Simulation summary

Sc2Au2Zn3 (C2/m) by PET-OMAD-S (machine-learned potential) (remark: without LO-TO splitting) => highest optical phonon frequency at Γ 224 1/cm
ScV2 (I4/mmm, #139) by PBEsol (remark: without LO-TO splitting) => highest optical phonon frequency at Γ 281 1/cm
PtAuBi2 (R-3m) by PET-OMAD-S (machine-learned potential) (remark: doubtful: it relaxed to a cell whose proportions differ from the given one's by over 8%; without LO-TO splitting) => highest optical phonon frequency at Γ 111 1/cm
GaAl4P4As (Cm) by PBEsol (remark: without LO-TO splitting) => highest optical phonon frequency at Γ 435 1/cm
Al2AsSb (Pmc21, #26) by LDA (remark: without LO-TO splitting) => highest optical phonon frequency at Γ 354 1/cm
Sr2P2O7 (C2/m) by PBEsol (remark: without LO-TO splitting) => highest optical phonon frequency at Γ 1074 1/cm
BaCuIrRh (R3m, #160) by PBEsol (remark: without LO-TO splitting) => highest optical phonon frequency at Γ 225 1/cm
Mn5Fe2 (C2/c) by MEAM (force field) (remark: without LO-TO splitting) => highest optical phonon frequency at Γ 239 1/cm